Calculated properties

We ran HSE06 on Ti2IrN in R-3m, #166 and found that its calculated band gap is 0.00 eV.

We ran r2SCAN on AgMnO2 in C2/m (remark: not the ground state; without LO-TO splitting) and found that its highest zone-center phonon frequency is 640 cm-1.